Calculated properties

LAK on r2SCAN geometries predicts that an O atom (bonded to 2 Ga and 1 Zn; 3.71 Å from the defect) at interstitial H (charge -1; as H on metal; nearest metals Ga at 1.6 Å, Ga at 1.6 Å, Ga at 2.9 Å, Ga at 3.0 Å and Ga at 3.3 Å) in amorphous Ga-Zn oxide (Ga:Zn = 5:1) (remark: such values missed their lab check; a learned potential made the glass; usually not the lowest form at this charge) has an oxygen-17 quadrupolar coupling C_Q of 5.56 MHz.
r2SCAN meta-GGA predicts that an O atom (neighbours Ga at 1.80 Å (which has 4 O), Zn at 1.98 Å (4 O), In at 2.09 Å (5 O); 2.94 Å from the defect) at interstitial H (charge -1; as H on metal; nearest metals In at 2.0 Å, In at 2.0 Å, Ga at 2.6 Å, Zn at 3.2 Å and In at 3.3 Å) in a-InGaZnO (In:Ga:Zn = 2:3:1) (remark: such values missed their lab check; a learned potential made the glass; usually not the lowest form at this charge) has an oxygen-17 quadrupolar coupling C_Q of -5.11 MHz and an asymmetry parameter η of the electric field gradient tensor of 0.73.
HSE06 on r2SCAN geometries predicts that an O atom (bonded to 4 In at 2.18 to 2.31 Å) in amorphous indium-zinc oxide (5:1 In:Zn) (non-defective cell, melt-quench realization 4) (remark: such values missed their lab check; a learned potential made the glass) has an oxygen-17 quadrupolar coupling C_Q of -1.05 MHz.
r2SCAN meta-GGA gives an O atom (bonded to 3 In; 3.08 Å from the defect) at interstitial H (charge -1; as a hydroxyl; nearest metals Ga at 2.4 Å, In at 2.5 Å, In at 2.8 Å, In at 3.0 Å and In at 3.6 Å) in amorphous In-Ga-Zn oxide (In:Ga:Zn = 3:2:1) (remark: such values missed their lab check; a learned potential made the glass; it may ionize in a larger cell; metals trap two of the electrons, and in HSE06 such forms are almost never as stable as charge +1) an oxygen-17 quadrupolar coupling C_Q of 4.55 MHz and an asymmetry parameter η of the electric field gradient tensor of 0.55.
r2SCAN meta-GGA predicts that an O atom (bonded to 3 In and 1 Zn at 2.04 to 2.17 Å) (the lower in coupling of 2 such) in amorphous indium-zinc oxide (2:1 In:Zn) (non-defective cell, melt-quench realization 5) (remark: such values missed their lab check; a learned potential made the glass; the sign means little, as η is near 1) has an oxygen-17 quadrupolar coupling C_Q of 0.90 MHz and an asymmetry parameter η of the electric field gradient tensor of 0.93.
r2SCAN meta-GGA gives an O atom (neighbours Ga at 1.92 Å (which has 3 O), In at 2.19 Å (6 O), In at 2.21 Å (5 O), In at 2.42 Å (6 O); 2.7 Å from the defect) at an O vacancy (charge 0; the missing O was bonded to 2 In and 2 Ga; nearest metals Ga at 1.6 Å, Ga at 1.7 Å, In at 2.6 Å, In at 2.8 Å and Ga at 3.4 Å) in amorphous indium-gallium oxide (2:1 In:Ga) (remark: such values missed their lab check; a learned potential made the glass; includes a lasting rearrangement of the glass) an oxygen-17 quadrupolar coupling C_Q of -3.23 MHz and an asymmetry parameter η of the electric field gradient tensor of 0.58.
r2SCAN meta-GGA gives an O atom (bonded to 2 Ga and 1 Zn; 2.74 Å from the defect) at an O vacancy (charge +2; the missing O was bonded to 2 Ga and 1 Zn; nearest metals Ga at 2.7 Å, Ga at 3.2 Å, Ga at 3.3 Å, Zn at 3.4 Å and Ga at 3.5 Å) in amorphous gallium-zinc oxide (1:1 Ga:Zn) (remark: such values missed their lab check; a learned potential made the glass; includes a lasting rearrangement of the glass) an oxygen-17 quadrupolar coupling C_Q of 4.83 MHz and an asymmetry parameter η of the electric field gradient tensor of 0.47.
LAK on r2SCAN geometries gives an O atom (bonded to 1 In and 2 Ga; 2.75 Å from the defect) at an O vacancy with one H 2.8 Å away (charge -1; as H on metal; the missing O was bonded to 3 Ga; the metals nearest to the vacant site are Ga at 1.5 Å, Ga at 1.7 Å, Ga at 2.2 Å, Ga at 3.2 Å and Ga at 3.3 Å) in amorphous indium-gallium oxide (1:5 In:Ga) (remark: such values missed their lab check; a learned potential made the glass; metals trap two of the electrons, and in HSE06 such forms are almost never as stable as charge +1) an oxygen-17 quadrupolar coupling C_Q of -4.08 MHz.